Computed values

| Compound | Case | Method | Remark | E<sub>B</sub> (bound if positive) relative to 2 separate interstitial H atoms at 4.9 Å in a-InGa<sub>3</sub>Zn<sub>2</sub>O<sub>8</sub>, for E<sub>F</sub> = E<sub>CBM</sub>(a-InGa<sub>3</sub>Zn<sub>2</sub>O<sub>8</sub>) [eV] |
|---|---|---|---|---|
| oxygen vacancy with 2 incorporated hydrogen atoms near the interface of amorphous HfO<sub>2</sub> on amorphous InGa<sub>3</sub>Zn<sub>2</sub>O<sub>8</sub> | d<sub>int</sub> = 6.3 Å (in a-InGa<sub>3</sub>Zn<sub>2</sub>O<sub>8</sub>, from interface #1) | DFT (r2SCAN) | one site in one model; the passivant doesn't stay bonded at the defect; a nearby site is lower; a lower state of another sort isn't counted; not checked against measurements | -0.90 |